DFT results

Within r²SCAN, Ga6Sr (No. 123) is found to have a total magnetic moment per atom of 0.0 μB per atom.
Al3GaNb4Ta2 (No. 4) was studied in r2SCAN+rVV10, where its total magnetic moment per atom equals 0.0 μB per atom.
Sr9O7 (R-3m) was studied in r2SCAN+rVV10, where its total magnetic moment per atom equals 0.0 μB per atom.
Within r2SCAN+rVV10, NaCu3S2 (R-3m) is found to have a total magnetic moment per atom of 0.0 μB per atom.
Within r²SCAN, NiFe2Si6 (No. 71) is found to have a total magnetic moment per atom of 0.0 μB per atom.
MnY2O5 (No. 12) was studied in r²SCAN (remark: the magnetic order is undecided), where its total magnetic moment per atom equals 0.4 μB per atom.
Within GGA-PBEsol, scandium(II) oxide (No. 194) is found to have a total magnetic moment per atom of 0.0 μB per atom.
Be4TaHf3Ge4 (No. 164) was studied in r²SCAN, where its total magnetic moment per atom equals 0.0 μB per atom.
Within HSE, InBaH5 (No. 33) is found to have a total magnetic moment per atom of 0.0 μB per atom.
Within r²SCAN, olivine iron thiogermanate is found to have a total magnetic moment per atom of 0.0 μB per atom.
zavaritskite (BiOF) (P4/nmm) was studied in r2SCAN+rVV10, where its total magnetic moment per atom equals 0.0 μB per atom.
Within r²SCAN, RhBaSiH (No. 129) is found to have a total magnetic moment per atom of 0.0 μB per atom.
IrSiAs3 (Pc) was studied in r²SCAN, where its total magnetic moment per atom equals 0.0 μB per atom.
Within r2SCAN+rVV10, MoVTe2Cl2 (No. 156) is found to have a total magnetic moment per atom of 0.0 μB per atom.
Within r²SCAN, SnIn2HgMg2Ge2P8 (No. 81) is found to have a total magnetic moment per atom of 0.0 μB per atom.
Within r²SCAN, Lu3SiSe2 (No. 71) is found to have a total magnetic moment per atom of 0.0 μB per atom.
Al3Ru2ReGe2 (No. 118) was studied in r²SCAN (remark: the magnetic order is undecided), where its total magnetic moment per atom equals 0.1 μB per atom.
Within r2SCAN+U, Rb4Cu6O5 (P63/m) is found to have a total magnetic moment per atom of 0.0 μB per atom.
Within r²SCAN, Al2GaIn2O6N (No. 186) is found to have a total magnetic moment per atom of 0.0 μB per atom.
Within r²SCAN, Ir3LuSi7 (No. 167) is found to have a total magnetic moment per atom of 0.0 μB per atom.
SnZrO3 (No. 160) was studied in r²SCAN, where its total magnetic moment per atom equals 0.0 μB per atom.
Within r²SCAN, cubic samarium sesquioxide (remark: 4f moments left out) is found to have a total magnetic moment per atom of 0.0 μB per atom.
Within r2SCAN+rVV10, NH4K3Na3Tl3Be4InAlF22 (No. 1) is found to have a total magnetic moment per atom of 0.0 μB per atom.
Within r2SCAN+U, (H3O)Mn7FeO16 (P1) is found to have a total magnetic moment per atom of 0.0 μB per atom.